Computed values

monoclinic zirconium dioxide, H_i–Si_Zr pair, charge 0, spin 1/2, about C1 symmetry, nucleus: Zr with 7 O at 2.04 to 2.27 Å, 3.37 Å from the atom with the most spin by DD-PBE0 on HSE06 geometries (remark: this charge is never the stable one; the isotropic part is numerically unsure by about 3 MHz; the isotropic part lacks core polarization) → isotropic ⁹¹Zr hyperfine coupling a -6.86 MHz